Computed values

Formula	Space group	Functional	Frequency of the lowest Γ-point optical mode (negative values denote imaginary frequencies) [1/cm]
LaSc2ZnN	P4/mmm, tetragonal	DFT (PBEsol)	47.25
CaAgF4	I4/mcm	SevenNet-l3i5 (machine-learned potential)	84.14